First-principles data

SCAN run on TaSi3CGe3 in Pmm2 finished: formation energy = 0.3 eV per atom
r2SCAN meta-GGA run on Sr₂SeH₂ in I4/mmm, No. 139 finished: formation energy = -1.3 eV per atom
PET-OMAD-S (machine-learned potential) run on Ag₃Au₂Zn in P4/mmm, No. 123 finished: formation energy = 0.0 eV per atom
PET-MAD-S 1.6 (machine-learned potential) run on SbGa3N2As2 in P3m1 (remark: doubtful: this method may have relaxed the cell to another structure than the given one) finished: formation energy = -0.1 eV per atom
MACE-MPA-0 (machine-learned potential) run on AlSiP in R3m, No. 160 finished: formation energy = -0.4 eV per atom
TPSS run on ScIr2In in P4/mmm finished: formation energy = -0.7 eV per atom
LAK run on Y4Se3S3 in Pmc21 (remark: doubtful: it includes the strain energy of another functional's geometry) finished: formation energy = -2.2 eV per atom
r2SCAN meta-GGA run on Ga2SeTeS in Cc finished: formation energy = -0.6 eV per atom